Calculated properties

compound	space group	theory	result
Al2AgLiTe4	I-4	DFT-r2SCAN	calculated E_g^dir 2.367 eV
Al2SiTe	I-42d	rSCAN	hole effective mass (harmonic mean over directions) 0.268 mₑ
CsRbAgSb	Ama2	DFT-HSE06	calculated E_g 1.79 eV
NbTa3N2	P3m1	DFT-r2SCAN	mean atomic volume 13.4 A^3/atom
Sn2CdCaP4	I-4	DFT-PBEsol	lowest optical phonon frequency at Γ (imaginary shown as negative) 56.11 cm⁻¹
NaSbTi2O6	C2/m	DFT-PBEsol	calculated E_g 1.84 eV
InPt2Zn	Pmm2	DFT-PBEsol	lowest optical phonon frequency at Γ (imaginary shown as negative) 46.74 cm⁻¹
Hg2Zn2SeS3	P1	DFT-PBEsol	hole effective mass (harmonic mean over directions) 0.331 mₑ; shear modulus (VRH average) 17.19 GPa; Young's modulus (Voigt–Reuss–Hill average) 45.55 GPa; polycrystalline Poisson's ratio ν (Hill average) 0.325; aggregate compressional wave velocity V_P 3.185 km s⁻¹